Calculated properties

| crystal | symmetry | theory | remark | m_e* [mₑ] |
|---|---|---|---|---|
| Bi3Sr6IBr2 | No. 12 | DFT-PBEsol | - | 0.14 |
| Cd2Cs2OSe2 | No. 12 | DFT-r2SCAN | - | 0.25 |
| ordered PbS0.2Te0.8 | No. 160 | DFT-PBEsol | doubtful: the gap is so narrow that the bands may be inverted | 0.35 |
| AlIn2As2P | No. 8 | HLE17 | - | 0.07 |